Computed values

When VSiF6 in R-3 is calculated with r²SCAN+U, the formation energy is -3.29 eV/atom.
We ran r²SCAN on SrMgNiH4 in P2_13 and found that its formation energy is -0.49 eV/atom.